First-principles data

crystal; symmetry; method; result
K2Cd(TeO3)2; R-3m; HSE06; "calculated least direct gap 4.82 eV; calculated band gap with spin-orbit coupling 4.81 eV; calculated least direct gap with spin-orbit coupling 4.81 eV"
C2FeSc2; No. 12; r2SCAN; elastic constant (C46) -3.5 GPa
Sr2MgAg3Sn4; P-4m2; r2SCAN; "unscreened plasma energy of free electrons 4.37 eV; least unscreened plasma energy over polarisations 3.08 eV; lowest plasmon 11.73 eV; sunlight absorbed by an opaque piece 43 %; daylight through a 10 nm film 36 %; width of hyperbolic range 0.00 eV"
GaS8Zr4; No. 166; r2SCAN+rVV10; bulk modulus 26 GPa
CsNaYCl5; C2/c; r2SCAN+rVV10; "electron mass (along c) 0.79 m_e; electron mass (normal to the bc plane) 6.2 m_e; electron mass (along b) 26 m_e"
Au4CaInY2; No. 166; r2SCAN; "shear modulus 26.7 GPa; Young's modulus 72.5 GPa; Poisson ratio 0.36; density 10.6 g/cm³; hydrostatic bulk modulus 85.3 GPa; universal anisotropy index 0.14"
CdF11NaZr2; No. 12; r2SCAN shifted to the HSE06 gap; "refractive index at long wavelengths 1.46; electronic permittivity 2.15; refractive index at 589 nm 1.47; birefringence at long wavelengths 0.026; birefringence at 589 nm 0.028; Abbe number 76"
CaIrPtSi2; No. 119; r2SCAN; bulk modulus 150 GPa
Fe3Si; I4/mmm; r2SCAN; "electrons per atom (filled shells, Fe 3d) 6.8; band centre from the Fermi level (filled shells, Fe 3d) -2.89 eV; electrons per atom (filled shells, Si 3p) 3.3; band centre from the Fermi level (filled shells, Si 3p) -4.73 eV"
Ag2F8HgRh; No. 10; r2SCAN; "nearest neighbours (Rh–F) 1.94 Å; nearest neighbours (Hg–F) 2.09 Å; nearest neighbours (Ag–F) 2.34 Å"
Cl9CoCu2Rb3; No. 164; r2SCAN+U; volume 23.2 Å³ per atom
PaRbTe4Tl2; No. 10; HSE06; calculated band gap 0.93 eV